Computed values

Q: What does PBE+D3(BJ) give for Hf1 Te4 Ti1 in P-3m1, no. 164?
A: The density of electronic states g(E) within roughly 0.2 eV on either side of the Fermi level is 0.393 states/eV per atom.

Task: estimate the PBEsol result for Ge3 Nb1 Si3 W2 in I4mm, no. 107 (under biaxial strain of +2% in the (100) plane).
Answer: density of electronic states g(E) within roughly 0.2 eV on either side of the Fermi level 0.256 states/eV per atom and half-trace of the in-plane stress tensor (compression negative) 6.804 GPa